{"formula": "Sc4Bi2SbTe", "sg": "P2/m", "xc": "r2SCAN+rVV10", "density of electronic states at ε_F [per eV per atom]": 0.31}
{"formula": "Mg3Ag6In2", "sg": "C2/m, monoclinic", "xc": "r2SCAN", "volume [Å³/atom]": 19}
{"formula": "Cu5ZnAl", "sg": "Cmcm, orthorhombic", "xc": "r2SCAN", "magnitude of e²qQ/h at the Al site [MHz]": 11.7, "highest nuclear quadrupole resonance frequency of aluminum [MHz]": 3.48}
{"formula": "C4H7N3O3", "sg": "P21/c", "xc": "r2SCAN+rVV10 shifted to the HSE06 gap", "direct absorption onset at α = 1 μm⁻¹ [eV]": 5.57, "theoretical E_onset − E_g [eV]": 0.28, "direct absorption onset at α = 10 μm⁻¹ [eV]": 6.22, "direct absorption coefficient at 589 nm [per μm]": 0.00, "ideal solar conversion efficiency of a 0.5 micron thick PV cell without phonon-assisted absorption [%]": 0.0}
{"formula": "YPt2GaGe", "sg": "P4/nmm", "xc": "r2SCAN", "Drude plasma frequency [eV]": 4.79, "root mean square (RMS) electron velocity on the Fermi surface [×10⁵ m/s]": 5.67, "product of resistivity and mean free path [×10⁻¹⁶ Ω m²]": 12.7, "smallest principal plasma frequency [eV]": 3.55, "highest plasma frequency ω_p in any direction [eV]": 5.30, "resistivity scaling figure of merit ρλ for the best axis [×10⁻¹⁶ Ω m²]": 10.1}
{"formula": "Fe2PtO6", "sg": "Pnnm, orthorhombic", "xc": "r2SCAN+U", "density of electronic states at ε_F [per eV per atom]": 0.32}
{"formula": "MgGa14Sn", "sg": "Amm2, orthorhombic", "xc": "r2SCAN", "DOS at E_F with SOC [per eV per atom]": 0.38}
{"formula": "Sr5Ca3Mn6Fe2O24", "sg": "Pm", "xc": "r2SCAN+U", "mean net atomic charge of Sr from Bader analysis [e]": 1.62, "mean net atomic charge of Ca from Bader analysis [e]": 1.63, "mean net atomic charge of Mn from Bader analysis [e]": 2.01, "mean net atomic charge of Fe from Bader analysis [e]": 1.97, "mean net atomic charge of O from Bader analysis [e]": -1.21}
{"formula": "TlMoBr6", "sg": "P-1, triclinic", "xc": "r2SCAN+U+rVV10", "electron effective mass for density of states calculations [m0]": 0.89, "effective conduction band density of states (300 K) [cm⁻³]": 2.1e+19, "spacing of the two lowest conduction bands in the spin channel of the CBM [eV]": 0.15, "hole effective mass [m0]": 4.7, "density of states effective mass of holes [m0]": 5.4, "effective DOS N_v (T = 300 K) [cm⁻³]": 3.2e+20}
{"formula": "Zr4NbRh3", "sg": "P4/mmm, tetragonal", "xc": "r2SCAN", "reflectance dip wavelength [nm]": 420, "reflectivity at the dip wavelength [%]": 44}
{"formula": "Fe8Sn2B3", "sg": "Pmmn, orthorhombic", "xc": "r2SCAN", "theoretical energy band gap [eV]": 0.0}
{"formula": "Tutton salt K2Cu(SO4)2·6H2O", "xc": "r2SCAN", "elastic stiffness C46 [GPa]": -0.5}
{"formula": "TiTaMn2", "sg": "P4/mmm, tetragonal", "xc": "r2SCAN", "incompressibility [GPa]": 201}
{"formula": "CaAgZn", "sg": "Pnma, orthorhombic", "xc": "r2SCAN", "NN Ag–Zn separation [Å]": 2.66, "NN Ca–Ag separation [Å]": 3.15}
{"formula": "Sr2CePuO6", "sg": "P21/c, monoclinic", "xc": "r2SCAN shifted to the HSE06 gap", "long-wavelength index of refraction": 2.03, "electronic dielectric constant": 4.13, "589 nm refractive index": 2.10, "optical birefringence (λ → ∞)": 0.023, "birefringence (λ = 589 nm)": 0.031, "Abbe's number": 17}
{"formula": "Ir4Zn2SnGe", "sg": "P4/mmm, tetragonal", "xc": "r2SCAN", "main component V_zz of the EFG tensor at Sn [×10²¹ V/m²]": -5.58, "η of the EFG at Sn": 0.00, "main component V_zz of the EFG tensor at Ge [×10²¹ V/m²]": -1.41, "η of the EFG at Ge": 0.00, "magnitude of e²qQ/h at the Ge site [MHz]": 6.66, "highest nuclear quadrupole resonance frequency of germanium [MHz]": 1.11}
{"formula": "Mg2Sb", "sg": "P4/nmm, tetragonal", "xc": "r2SCAN", "NN Mg–Sb separation [Å]": 2.91}
{"formula": "RbSr2SbCl8", "sg": "P2/m, monoclinic", "xc": "r2SCAN+rVV10", "NN Sb–Cl separation [Å]": 2.64, "NN Sr–Cl separation [Å]": 2.84, "NN Rb–Cl separation [Å]": 3.09}
{"formula": "BaPd6Si4", "sg": "P-6m2, hexagonal", "xc": "r2SCAN", "occupation n_5p per Ba atom": 5.9, "occupied Ba 5p band center relative to the Fermi level [eV]": -13.15, "occupation n_4d per Pd atom": 9.3, "occupied Pd 4d band center relative to the Fermi level [eV]": -3.84, "occupation n_3p per Si atom": 2.9, "occupied Si 3p band center relative to the Fermi level [eV]": -4.15}
{"formula": "Ba3Er2Cu2PtO10", "sg": "C2/m, monoclinic", "xc": "r2SCAN+U", "NN Cu–O separation [Å]": 1.94, "NN Pt–O separation [Å]": 2.01, "NN Er–O separation [Å]": 2.22, "NN Ba–O separation [Å]": 2.50}
{"formula": "GdMgIn", "sg": "P-62m, hexagonal", "xc": "r2SCAN", "Drude plasma frequency [eV]": 1.24, "root mean square (RMS) electron velocity on the Fermi surface [×10⁵ m/s]": 3.30, "product of resistivity and mean free path [×10⁻¹⁶ Ω m²]": 111, "smallest principal plasma frequency [eV]": 0.90, "highest plasma frequency ω_p in any direction [eV]": 1.73, "resistivity scaling figure of merit ρλ for the best axis [×10⁻¹⁶ Ω m²]": 60.9}
{"formula": "KMgAs", "sg": "P4/nmm, tetragonal", "xc": "GW (G0W0 from r2SCAN)", "theoretical energy band gap [eV]": 2.5}
{"formula": "La8CuAg2", "sg": "C2/m, monoclinic", "xc": "r2SCAN", "width of the hyperbolic region [eV]": 0.00, "mean imaginary part of the interband dielectric function from 800 to 2500 nm": 54}
{"formula": "MnFeGa", "sg": "I4mm", "xc": "r2SCAN", "occupation n_4p per Ga atom": 2.7, "occupied Ga 4p band center relative to the Fermi level [eV]": -3.82}